First-principles data

harmonic transition-state theory on r2SCAN+rVV10//rev-vdW-DF2 run on reaction Ru(MeCp)2* → Ru(MeCp)* + (MeCp)* on Ru(0001) precovered with 7.5 CO per nm², 1.59 nm² cell (remark: the same calculation in rev-vdW-DF2 missed its lab check on clean surfaces' barriers; may be too fast, as any rise to the separated fragments isn't counted) finished: decadic logarithm of the forward rate coefficient in s⁻¹ at 200 °C = -2.3, decadic logarithm of the forward rate coefficient in s⁻¹ at 300 °C = 0.3, decadic logarithm of the forward rate coefficient in s⁻¹ at 400 °C = 2.2